First-principles data

r2SCAN run on CrV5 in #65 finished: elastic constant (C44) = 20.1 GPa, elastic constant (C55) = 76.6 GPa, elastic constant (C66) = 15.7 GPa
r2SCAN run on BaAl2O4 in P212121 finished: electrons per atom (filled shells, Ba 5p) = 5.9, band centre from the valence band top (filled shells, Ba 5p) = -10.35 eV, electrons per atom (filled shells, Al 3p) = 0.7, band centre from the valence band top (filled shells, Al 3p) = -2.83 eV, electrons per atom (filled shells, O 2p) = 5.3, band centre from the valence band top (filled shells, O 2p) = -1.80 eV
r2SCAN+rVV10 run on AgFeSb6 in #12 finished: volume = 26 Å³/atom
r2SCAN run on AgSnSr2 in #123 finished: volume = 31 Å³/atom
r2SCAN+rVV10 run on BiGaSe in #156 finished: wavelength (dip in reflectance) = 660 nm, reflectance (dip in reflectance) = 20 %
r2SCAN+rVV10 run on NiPtBi4 in P21/c finished: permittivity at 633 nm (ε1) = -11, permittivity at 633 nm (ε2) = 34
r2SCAN run on In2IrO6 in #136 finished: bulk modulus = 188 GPa
r2SCAN run on AuNbPdTa in #99 (remark: elastically unstable) finished: elastic constant (C11) = 178 GPa, elastic constant (C12) = 276 GPa, elastic constant (C13) = 162 GPa, elastic constant (C33) = 305 GPa, elastic constant (C44) = 84.3 GPa, elastic constant (C66) = 61.7 GPa
r2SCAN run on CrHfLiSe4 in #10 finished: formation energy = -1.3 eV/atom
r2SCAN run on Mo3Ta5 in #10 finished: plasma frequency = 5.73 eV, rms Fermi velocity = 5.23 ×10⁵ m/s, resistivity times mean free path = 8.69 ×10⁻¹⁶ Ω m², lowest plasma frequency = 5.18 eV, highest plasma frequency = 6.04 eV, resistivity times mean free path along best axis = 8.04 ×10⁻¹⁶ Ω m²
r2SCAN run on Sc4Ti2Si3N3 in C2/c finished: electrons per atom (filled shells, N 2p) = 4.2, band centre from the Fermi level (filled shells, N 2p) = -4.70 eV
r2SCAN+U run on Li4CoSiO6 in C2 finished: electron mass (at 17° from the normal to the bc plane) = 7.4 m_e, electron mass (along b) = 23 m_e, electron mass (at 17° from c) = 25 m_e
r2SCAN run on PdSn3V12 in #47 finished: field gradient Vzz (Pd) = -0.37 ×10²¹ V/m², field gradient's asymmetry (Pd) = 0.38, quadrupole coupling size (Pd) = 5.91 MHz, highest NQR line (Pd) = 1.73 MHz
r2SCAN+rVV10 run on La2Sb3Y in #164 finished: electrons per atom (filled shells, La 5d) = 2.0, electrons per atom (filled shells, La 4f) = 0.2, band centre from the Fermi level (filled shells, La 4f) = -1.26 eV, electrons per atom (filled shells, Y 4d) = 1.9, electrons per atom (filled shells, Sb 5s) = 1.5, band centre from the Fermi level (filled shells, Sb 5s) = -8.65 eV
r2SCAN run on CuIn7Sr2 in #115 finished: mean Bader basin volume (Sr) = 22.0 Å³, mean Bader basin volume (Cu) = 21.6 Å³, mean Bader basin volume (In) = 29.4 Å³
r2SCAN run on strontium magnesium fluoride (SrMgF4) in #88 finished: distance to the next valence band = 0.00 eV
r2SCAN run on Fe3Ga9Y2 in #63 finished: electrons per atom (filled shells, Y 4d) = 2.3, band centre from the Fermi level (filled shells, Y 4d) = -2.66 eV, electrons per atom (filled shells, Fe 3d) = 6.8, band centre from the Fermi level (filled shells, Fe 3d) = -2.24 eV, electrons per atom (filled shells, Ga 4s) = 1.1, band centre from the Fermi level (filled shells, Ga 4s) = -6.69 eV
r2SCAN run on Ge4Pd4Yb3 in #71 finished: magnetisation = 0.035 T, spin polarisation at Fermi level = -42 %
r2SCAN+rVV10 run on AlPSe4 in #16 finished: volume = 28 Å³/atom
r2SCAN run on DyMgPd in #189 finished: wavelength (dip in reflectance) = 400 nm, reflectance (dip in reflectance) = 39 %
r2SCAN run on ScNb5 in Cmmm finished: absorption of a small sphere in water (400 to 700 nm) = 16 μm²/μm³, absorption of a small sphere in water (700 to 1350 nm) = 2.9 μm²/μm³
r2SCAN run on NbNiRu in #38 finished: mean Bader basin volume (Nb) = 12.8 Å³, mean Bader basin volume (Ni) = 12.5 Å³, mean Bader basin volume (Ru) = 16.3 Å³
r2SCAN run on La2O7TaY in #63 finished: elastic constant (C11) = 186 GPa, elastic constant (C12) = 93.3 GPa, elastic constant (C13) = 104 GPa, elastic constant (C22) = 280 GPa, elastic constant (C23) = 120 GPa, elastic constant (C33) = 298 GPa
r2SCAN run on Ac2O7Pb2 in #227 finished: calculated band gap = 1.1 eV